Rh impurity at the Sigma 3 (112) symmetric tilt boundary about [1-10] in bcc Mo (substituting on the most open Mo site, one solute atom per 0.73 nm²) was studied in r2SCAN (remark: this method missed its lab check), where its energy change on moving the solute from a substitutional site in bulk Mo to the segregation site equals -0.49 eV.